monoclinic PbGa2Br8 (space group C2/m) was studied in rev-vdW-DF2, where its D_calc equals 4.29 g/cm^3 and its ΔE vs. competing phases equals 1 meV/atom.
Within r²SCAN, hexagonal IrZn3 (space group P63/mmc) is found to have a formation energy of -0.23 eV per atom.
Within GGA-PBE, ReO3-type iron trifluoride (space group Pm-3m) is found to have a D_calc of 3.18 g/cm^3 and a cohesive energy of 4.29 eV per atom. In experiments on FeF3 (D0_12, R-3c), the density is 3.52 g/cm³. In experiments on FeF3 (R-3c), the cohesive energy is 4.25 eV per atom (heats of formation).
orthorhombic CaLuAgTe3 (space group Imm2) was studied in r²SCAN, where its calculated energy gap equals 1.18 eV.
tetragonal CsLiCdTe2 (space group I-4m2) was studied in r²SCAN+rVV10, where its calculated energy gap equals 2.07 eV.
Within r²SCAN, rhombohedral HfBeBi (space group R-3m) is found to have a calculated energy gap of 0.00 eV.
Within r²SCAN+U, triclinic Fe2(SO4)2(OH)·H2O (space group P1) (remark: the magnetic order is undecided) is found to have a largest atomic magnetic moment of 3.92 μB, a magnetisation μ0M of 0.07 T and a magnetic energy difference ΔE = E_other − EFM (lowest-energy other order) of -31 meV per magnetic atom.
Within r²SCAN, trigonal MgBe2N2 (space group P-3m1) is found to have an ion-clamped dielectric constant (r²SCAN) of 4.37.